We ran RPBE//rev-vdW-DF2 on the reaction Ir(CH2CHCHCH2)(Cp)* → Ir(Cp)* + CH2CHCHCH2* on Ir(111) precovered with 1.9 (Cp) per nm² (1.61 nm² cell) (remark: the layer has a lower arrangement that the search missed; DFT didn't follow the whole path) and found that its energy of the transition state relative to the gas-phase reactant is 2.58 eV. We ran rev-vdW-DF2 on the reaction SiH(CH3)3* → SiH(CH3)2* + CH3* on Ru(0001) precovered with 2.5 acac per nm² (1.59 nm² cell, acac: acetylacetonate) (remark: this method missed its lab check on clean surfaces' barriers; the saddle has no imaginary mode on a rigid slab; any barrier to entering the layer is left out; DFT didn't follow the whole path; an earlier saddle may be higher) and found that its energy of the transition state relative to the gas-phase reactant is 0.28 eV. We ran rev-vdW-DF2 on the surface reaction H<sub>2</sub>O<sub>2</sub>_ads → OOH_ads + H_ads on Mo(110) with 12.5 × 10¹⁴ cm⁻² of preadsorbed CO (surface cell area 1.12 nm²) (remark: this method missed its lab check on clean surfaces' barriers; the barrier may be far too high, as the path may not begin at the reactant's lowest pose; any barrier to entering the layer is left out; only an estimate, as no saddle converged; a reactant or product has no intact minimum) and found that its energy of the transition state relative to the gas-phase reactant is 0.04 eV. We ran rev-vdW-DF2 on the surface reaction HCOOH_ads → HCOO_ads + H_ads on Rh(211) with 2.8 × 10¹⁴ cm⁻² of preadsorbed CH<sub>2</sub>CHCH<sub>2</sub> (surface cell area 1.07 nm²) (remark: this method missed its lab check on clean surfaces' barriers; any barrier to entering the layer is left out) and found that its energy of the transition state relative to the gas-phase reactant is -0.33 eV. When the reaction Ti(N(CH3)2)4* → Ti(N(CH3)2)3* + N(CH3)2* on Si-terminated C54-TiSi2(111) precovered with 3.9 N(CH3)2 per nm² (surface cell area 1.82 nm²) is calculated with RPBE//rev-vdW-DF2 (remark: the search may have missed a lower arrangement of the layer), the energy of the transition state relative to the gas-phase reactant is 3.75 eV. We ran RPBE//rev-vdW-DF2 on the reaction Si2Cl6* → 2 SiCl3* on Ni/Si-terminated NiSi(111) precovered with 5.2 Cl per nm² (surface cell area 1.16 nm²) (remark: the search may have missed a lower arrangement of the layer; only an estimate, as no saddle converged) and found that its energy of the transition state relative to the gas-phase reactant is 4.23 eV. When the reaction Cu(P(CH3)3)(acac)* → Cu(CH3C(O)CHC(CH2)O)(P(CH3)3)* + H* on Al-terminated θ-CuAl2(001) precovered with 16.4 H per nm² (1.83 nm² cell, acac: acetylacetonate) is calculated with RPBE//rev-vdW-DF2 (remark: the surface itself rearranges; the layer rearranges into a higher form than its reference, and a lower one may exist; may include a further rebuilding of the surface; a lower path, on which other bonds change too, may exist), the energy of the transition state relative to the gas-phase reactant is 2.76 eV. We ran rev-vdW-DF2 on the decomposition of ScBr<sub>3</sub>* to ScBr<sub>2</sub>* + Br* over Al/Sc-terminated Al<sub>3</sub>Sc(111) in the presence of coadsorbed CH<sub>3</sub> (8.6 nm⁻²) (surface cell area 1.16 nm²) (remark: this method missed its lab check on clean surfaces' barriers; the barrier may be too high, as the path starts above the reactants' lowest state; the saddle has no imaginary mode on a rigid slab) and found that its energy of the transition state relative to the gas-phase reactant is 0.27 eV.